| Crystal | System | Method | Remark | Energy of segregation from the slab's innermost layers (negative when energetically favourable) [eV per La] |
|---|---|---|---|---|
| a free-standing (-111) film of 6 cation layers cut from monoclinic (P21/c) HfO2 | 2×1 cell, bare, doped with 2 La for Hf and 1 O vacancy per 87 Å² cell, dopants in the outermost cation layer | LDA on r2SCAN+rVV10 geometries | the same calculation in r2SCAN+rVV10 missed its lab check | -1.867 |
| vacuum-separated ZrO₂ (001) slab containing 6 cation layers and constructed from the monoclinic structure (space group P21/c) | p(2×1), clean surfaces, 1 substitutional La at Zr sites with 1 F at O sites per 54 Å² cell, dopants in the second cation layer from the surface | LDA on r2SCAN+rVV10 geometries | the same calculation in r2SCAN+rVV10 missed its lab check | -0.360 |
| vacuum-separated Hf₀.₅Zr₀.₅O₂ (001) slab containing 6 cation layers and constructed from the monoclinic structure (space group P21/c) | Hf and Zr in alternate planes, 2×1 cell, bare, doped with 1 La for Hf and 1 interstitial H per 53 Å² cell, dopants in the second cation layer at the face with the lower vacuum level before doping | PBEsol on r2SCAN+rVV10 geometries | the same calculation in r2SCAN+rVV10 missed its lab check; includes a move of the H to the surface | -0.187 |
| unsupported (0001) slab of corundum-type α-Al₂O₃ (space group R-3c) containing 7 cation layers | 1 La on Al sites per 78 Å² surface cell, in the first cation layer, 2×2 supercell, bare, hkl referred to 4.8 × 4.8 × 13.0 Å | one-shot HSE06 on r2SCAN+rVV10 orbitals and geometries | the same calculation in r2SCAN+rVV10 missed its lab check | -4.660 |